{"compound": "the intermediate in the aqueous oxidation of the Ge-Sn bond of Ge(OH)3-SnH3 (a cluster model of GeSn) by HO2⁻", "system": "3 further explicit waters, etchant at 1 mol/L, multistep oxidation; at this point: adduct", "method": "ωB97M-V/SMD//B3LYP-D4", "Ge-Sn Wiberg bond order (bond to the leaving group)": 0.85, "intrinsic atomic orbital charge on the central Ge [e]": 1.26, "intrinsic atomic orbital charge on the leaving Sn [e]": 0.49}
{"compound": "second transition state in the aqueous oxidation of the Ge-Sn bond of GeF3-SnH3 (a cluster model of GeSn) by H2O2", "system": "3 further explicit waters, etchant at 1 mol/L, multistep oxidation; at this point: Ge-O forms and Sn-O breaks", "method": "ωB97M-V/SMD//B3LYP-D4", "Ge-Sn Wiberg bond order (bond to the leaving group)": 0.80, "intrinsic atomic orbital charge on the central Ge [e]": 1.35, "intrinsic atomic orbital charge on the leaving Sn [e]": 0.67, "Ge-O Wiberg bond order (forming bond)": 0.12}